DFT results

| compound | system | functional | remark | result |
|---|---|---|---|---|
| wurtzite Al0.67Sc0.33N(0001) film sandwiched between two Pt(111) electrodes under short-circuit boundary conditions | 8 cation planes thick, ordered alloy with zigzag chains of the rarer cation, fcc Pt strained to fit the film, abrupt single-domain model, with Nb in place of the metal of the electrode's first plane at its top interface, polarized toward the top interface, at the interface that the polarization points away from | r2SCAN+rVV10 | not checked against measurements; an electrode reconstructed | d(outermost film cations–first electrode plane) 2.57 angstrom; electrode rumpling (first atomic layer) 0.40 angstrom; net charge of the nearer electrode half by Bader partitioning, normalised to interface area 0.17 e/nm²; ⟨q_Bader⟩ of the film's outermost N atoms -1.82 e; maximum N–cation rumpling at the film's termination (positive for N outward) 0.49 angstrom |
| a shorted capacitor of tetragonal (P4mm) PbZr0.5Ti0.5O3 (001) between Pd(001) electrodes | 17 cation planes thick, ending in PbO, ordered alloy, fcc Pd strained to fit the film, single domain, at the interface that the polarization points toward | r2SCAN+rVV10 | not checked against measurements; an interface reacted | d(outermost film cations–first electrode plane) 2.10 angstrom; electrode rumpling (first atomic layer) 0.00 angstrom; net charge of the nearer electrode half by Bader partitioning, normalised to interface area -1.56 e/nm²; ⟨q_Bader⟩ of the film's outermost O atoms -1.17 e; maximum O–cation rumpling at the film's termination (positive for O outward) -0.46 angstrom |